RPBE gives a F interstitial defect in TiSi₂ (No. 63) (remark: not checked against measurements) a formation energy relative to the most stable F site in the extreme Ti-rich limit, where a native defect has zero formation energy of 2.15 eV, a formation energy relative to the most stable F site in the extreme Si-rich limit, where a native defect has zero formation energy of 1.78 eV and a formation energy above that of the most favorable F site, for chemical potentials at the middle of their allowed range of 1.61 eV.